WGeO4 in Pnna, orthorhombic, biaxial ε∥ = +1%, (010) plane; mBJ; theoretical minimum vertical band gap: 1.635 eV